Crystal  Space group  Case  Theory  Remark  Result
protonolysis reaction MoO2Cl2(g) + HI(g) → MoO2ClI(g) + HCl(g)  -  -  ωB97X-D3(BJ)  -  r(Mo–Cl) of the reacting bond in the first reactant 2.24 angstrom; MBO of the reacting Mo–Cl bond in reactant 1 1.00; q(Mo) (Hirshfeld, reactant 1) 0.89 e; reacting H-I bond distance in reactant 2 1.61 angstrom; Mayer bond order (MBO) of the reactive H–I bond in the second reactant 0.99
zinc-blende AlP  F-43m  Si on P's site, in the growth that favours it most, with chemical potentials relative to the elements of 0 eV for Si and -1.49 eV for P  r2SCAN with HSE06 band edges + a polaron self-interaction correction  not checked against measurements  formation energy (charge 0, Fermi level at VBM) 1.55 eV